Computed values

formula, symmetry, functional, result
BaSrGa4O8, P-31m, MACE-MPA-0 (machine-learned potential), shear modulus (Hill average) 35.65 GPa; Young's modulus (Hill average) 94.10 GPa; elastic constant C11 141.8 GPa; elastic constant C12 85.46 GPa; elastic constant C13 48.80 GPa; elastic constant C33 138.6 GPa
La3In2Al, P-3m1, MACE-MPA-0 (machine-learned potential), volume 30 Å³/atom